First-principles data

LAK on r2SCAN geometries run on reduced-density amorphous InGaZnO4 (ρ = 5.53 g cm⁻³), H atom (of a hydroxyl; nearest O at 1.005 and 1.70 Å; its O has Ga at 1.94 Å (which has 4 O), Zn at 2.00 Å (4 O), In at 2.34 Å (5 O)) at an O vacancy holding two H (charge +2; as one H on metal and a hydroxyl; the missing O was bonded to 2 In and 1 Zn; nearest metals In at 2.1 Å, In at 2.1 Å, Zn at 2.6 Å, Zn at 3.6 Å and Zn at 3.6 Å) (remark: such values missed their lab check, which had only other elements; a learned potential made the glass) finished: quadrupole coupling C_Q of ²H = 0.180 MHz, field-gradient asymmetry η = 0.02